Calculated properties

Within DFT (r2SCAN), Ge at the Ti position (Ge_Ti) in Ni3Sn-type Ti3In (substituted fraction x = 1/18) is found to have a substitution energy E_sub of -0.2 eV. Within r2SCAN0, a neutral vacant O site (Va_O) (3-fold site) in trigonal SrSiV2O8 (space group P-3) (36-site supercell) is found to have a theoretical occupied-unoccupied gap of 3.695 eV and a total spin magnetic moment of the cell of 2 μ_B. orthorhombic TaIrCu2Ni2 (space group Imm2) was studied in WC (remark: doubtful: it includes the strain energy of another functional's geometry), where its mixing energy relative to TaIrCu4 and TaIrNi4 in the F-43m structure equals 17.63 meV per atom. As at the Sn position (As_Sn) in tetragonal SnGe2 (space group I4_1/amd) (substituted fraction x = 1/10) was studied in DFT (r2SCAN), where its density of states within about 0.4 eV of the Fermi energy equals 0.147 states/eV per atom.